DFT results

[r²SCAN+rVV10 shifted to the HSE06 gap] GdLiK2Cl6 [Fm-3m]: refractive index at long wavelengths = 1.64, electronic permittivity = 2.69, refractive index at 589 nm = 1.66, Abbe number = 51, onset of direct absorption at 1 per μm = 6.25 eV, calculated onset above band gap = 0.08 eV
[r2SCAN] Sn2Cu4La3Ge2 [Immm]: field gradient Vzz (Cu) = -2.08 ×10²¹ V/m², field gradient's asymmetry (Cu) = 0.49, quadrupole coupling size (Cu) = 11.1 MHz, highest NQR line (Cu) = 5.74 MHz, field gradient Vzz (Sn) = -10.7 ×10²¹ V/m², field gradient's asymmetry (Sn) = 0.90
[HSE06] TaLuRa2O6 [Fm-3m]: calculated band gap = 5.1 eV
[r²SCAN+rVV10] SnDyCsBr6 [P312]: nearest neighbours (Dy–Br) = 2.80 Å, nearest neighbours (Sn–Br) = 2.96 Å, nearest neighbours (Cs–Br) = 3.55 Å
[r2SCAN] Al7Ta8 [P4_2/mnm]: interband ε2 (0.5 eV) = 95, interband ε2 (0.75 eV) = 59, interband ε2 (1 eV) = 46, interband ε2 (1.25 eV) = 40, interband ε2 (1.5 eV) = 35, interband ε2 (2 eV) = 25
[r2SCAN] RuLa2B10 [Pbam]: energy of formation = -0.6 eV/atom
[r2SCAN] GaCoNb [R3m]: energy of formation = -0.3 eV/atom
[r2SCAN] Sc4SiS2 [Cmcm]: colour CIELAB (L*) = 69, colour CIELAB (a*) = -2, colour CIELAB (b*) = -1, colour CIELAB (C*) = 2
[r2SCAN] Gd3ScO6 [R-3]: electron mass (in the ab plane) = 0.97 m_e, electron mass (along c) = 0.82 m_e
[r2SCAN] SnPO5H [P-1]: calculated band gap = 4.1 eV
[r2SCAN] PuBiCeO2 [I4mm]: states at the Fermi level per eV per atom of its element (Ce 5d) = 0.13, states at the Fermi level per eV per atom of its element (Ce 4f) = 2.08, states at the Fermi level per eV per atom of its element (Bi 6s) = 0.010, states at the Fermi level per eV per atom of its element (Bi 6p) = 0.57, states at the Fermi level per eV per atom of its element (Pu 6d) = 0.13, states at the Fermi level per eV per atom of its element (Pu 5f) = 1.41
[r²SCAN+rVV10] C7H16N2O [P2_12_12]: mean electron mass = 1.30 m_e
[r2SCAN] Ag3SrBa2 [P4/mmm]: reflectance (450 nm) = 50 %, reflectance (550 nm) = 38 %, reflectance (633 nm) = 30 %, reflectance (650 nm) = 29 %
[r2SCAN] Rh4LuB4 [I4_1/acd]: nearest neighbours (B–B) = 1.75 Å, nearest neighbours (Rh–B) = 2.16 Å, nearest neighbours (Lu–Rh) = 2.88 Å
[r2SCAN] Ga2MgCa [Pnma]: interband ε2 (0.5 eV) = 62, interband ε2 (0.75 eV) = 42, interband ε2 (1 eV) = 29, interband ε2 (1.25 eV) = 20, interband ε2 (1.5 eV) = 20, interband ε2 (2 eV) = 17
[r²SCAN+U] HfCoLa2O6 [P2_1/c]: shear modulus = 65.5 GPa, Young's modulus = 173 GPa, Poisson ratio = 0.32, density = 7.65 g/cm³, hydrostatic bulk modulus = 158 GPa, universal anisotropy index = 0.17